First-principles data

Crystal; Space group; System; Method; IP [eV]
rhombohedral yttrium monoaluminate (YAlO3); R-3c; (11-20) surface plane, 10.5 Å thick film; PBEsol; 6.59